{"formula": "Ag5Na3Br8", "sg": "R-3m, #166", "xc": "r²SCAN+rVV10", "ab-plane hole mass [mₑ]": 0.69, "mh* (∥ c) [mₑ]": 0.70}
{"formula": "PbH2F6", "sg": "C2/c, #15", "xc": "r²SCAN+rVV10", "hole effective mass at 5° from the c axis [mₑ]": 9.2, "hole effective mass along the b axis [mₑ]": 9.6, "valence-band hole effective mass at an angle of 5° to the reciprocal axis a* [mₑ]": 22}
{"formula": "Pb2GeBr6", "sg": "P-31m, #162", "xc": "r²SCAN+rVV10", "ab-plane hole mass [mₑ]": 1.4, "mh* (∥ c) [mₑ]": 0.88}
{"formula": "Ti2Mn3Li3O10", "sg": "P-1, #2", "xc": "r²SCAN+U", "hole effective mass at 9° from the b axis [mₑ]": 1.5, "hole mass 11° off the ab-plane normal [mₑ]": 7.8, "effective mass of holes at 14° to the a-axis [mₑ]": 22}
{"formula": "Pu2PaO8", "sg": "P1, #1", "xc": "r²SCAN", "mh* along a [mₑ]": 5.9, "hole effective mass at 2° from the c axis [mₑ]": 48}
{"formula": "Os3TiRb2O12", "sg": "C2, #5", "xc": "r²SCAN", "effective mass of holes at 14° to the a-axis [mₑ]": 4.3, "hole effective mass along the b axis [mₑ]": 5.1, "hole mass 14° off the ab-plane normal [mₑ]": 6.9}
{"formula": "Th2CeO6", "sg": "P-3m1, #164", "xc": "r²SCAN", "ab-plane hole mass [mₑ]": 1.6, "mh* (∥ c) [mₑ]": 1.4}
{"formula": "InK2Cl3", "sg": "Pmmn, #59", "xc": "r²SCAN+rVV10", "mh* (∥ c) [mₑ]": 0.37, "mh* along a [mₑ]": 6.5, "hole effective mass along the b axis [mₑ]": 15}
{"formula": "C5H9Cl4FeN2", "sg": "P21, #4", "xc": "r²SCAN+rVV10", "hole effective mass along the b axis [mₑ]": 3.2, "effective mass of holes at 3° to the a-axis [mₑ]": 32}
{"formula": "RbTl2Ni2F7", "sg": "I4/mmm", "xc": "r²SCAN+U", "ab-plane hole mass [mₑ]": 1.3}
{"formula": "AgRb4Cs3F8", "sg": "C2/m, #12", "xc": "r²SCAN", "mh* (∥ c) [mₑ]": 34, "hole effective mass along the b axis [mₑ]": 34}
{"formula": "Sr2ZnWO6", "sg": "I4/m", "xc": "r²SCAN", "ab-plane hole mass [mₑ]": 0.90, "mh* (∥ c) [mₑ]": 1.7}
{"formula": "C10H10Cl2O3", "sg": "P21, #4", "xc": "r²SCAN+rVV10", "hole effective mass along the b axis [mₑ]": 2.7, "effective mass of holes at 2° to the a-axis [mₑ]": 4.6, "hole mass 2° off the ab-plane normal [mₑ]": 38}
{"formula": "RbKHgCl4", "sg": "P21/m", "xc": "r²SCAN+rVV10", "hole effective mass along the b axis [mₑ]": 0.54}
{"formula": "Lu2CsF7", "sg": "Cmmm, #65", "xc": "r²SCAN", "mh* along a [mₑ]": 4.4, "mh* (∥ c) [mₑ]": 7.2, "hole effective mass along the b axis [mₑ]": 8.4}
{"formula": "CoCdIO6", "sg": "P312, #149", "xc": "r²SCAN", "ab-plane hole mass [mₑ]": 12, "mh* (∥ c) [mₑ]": 14}
{"formula": "Sn2AgNaBr6", "sg": "R3, #146", "xc": "r²SCAN+rVV10", "ab-plane hole mass [mₑ]": 0.99, "mh* (∥ c) [mₑ]": 0.98}
{"formula": "ScOBr", "sg": "Pmmn", "xc": "r²SCAN+rVV10", "hole effective mass along the b axis [mₑ]": 0.70, "mh* along a [mₑ]": 2.9}
{"formula": "GeSi2As3", "sg": "C2/m, #12", "xc": "r²SCAN+rVV10", "mh* along a [mₑ]": 0.29, "hole effective mass along the b axis [mₑ]": 0.83, "out-of-plane hole effective mass (⊥ ab) [mₑ]": 6.3}
{"formula": "PuBa2Cs3O6", "sg": "C2/m, #12", "xc": "r²SCAN", "hole effective mass along the b axis [mₑ]": 8.1, "hole mass 5° off [10−1] [mₑ]": 18, "hole mass 9° off [101] [mₑ]": 28}
{"formula": "CaPtP2O8", "sg": "P-3, #147", "xc": "r²SCAN", "ab-plane hole mass [mₑ]": 5.5, "mh* (∥ c) [mₑ]": 3.2}
{"formula": "K2TcO4", "sg": "C2/m", "xc": "r²SCAN", "mh* along a [mₑ]": 14, "hole effective mass along the b axis [mₑ]": 48}
{"formula": "NaK5I6", "sg": "C2/m, #12", "xc": "r²SCAN+rVV10", "hole mass 2° off [101] [mₑ]": 2.2, "hole mass 2° off [10−1] [mₑ]": 2.4, "hole effective mass along the b axis [mₑ]": 2.4}
{"formula": "LiAg2Br3", "sg": "Cc", "xc": "r²SCAN+rVV10", "mh* (∥ c) [mₑ]": 1.4, "hole effective mass along the b axis [mₑ]": 2.3, "hole effective mass perpendicular to the bc plane [mₑ]": 2.6}
{"formula": "Y2CoRuO6", "sg": "P21/c", "xc": "r²SCAN+U", "hole effective mass along the b axis [mₑ]": 1.7, "effective mass of holes at 6° to the a-axis [mₑ]": 22}
{"formula": "Hf2Se3S", "sg": "Pmn21", "xc": "r²SCAN+rVV10", "mh* along a [mₑ]": 0.21, "hole effective mass along the b axis [mₑ]": 0.39, "mh* (∥ c) [mₑ]": 2.4}
{"formula": "Y5Os2O12", "sg": "C2/m", "xc": "r²SCAN", "mh* along a [mₑ]": 9.8, "hole effective mass along the b axis [mₑ]": 20}
{"formula": "NpHI2", "sg": "Cm, #8", "xc": "r²SCAN+rVV10", "mh* along a [mₑ]": 8.9, "hole effective mass along the b axis [mₑ]": 20}
{"formula": "C26H10F8", "sg": "P-1, #2", "xc": "r²SCAN+rVV10", "hole effective mass at 7° from the c axis [mₑ]": 4.7, "hole effective mass mh* at 6° from the b* axis [mₑ]": 19}
{"formula": "BaYF5", "sg": "C2/c", "xc": "r²SCAN", "hole effective mass perpendicular to the bc plane [mₑ]": 3.8, "mh* (∥ c) [mₑ]": 8.4, "hole effective mass along the b axis [mₑ]": 18}
{"formula": "Li4ICl3", "sg": "Pmn21", "xc": "r²SCAN", "mh* along a [mₑ]": 1.3, "mh* (∥ c) [mₑ]": 13, "hole effective mass along the b axis [mₑ]": 17}
{"formula": "Y2Cs3Br9", "sg": "R-3c, #167", "xc": "r²SCAN+rVV10", "ab-plane hole mass [mₑ]": 1.8, "mh* (∥ c) [mₑ]": 2.4}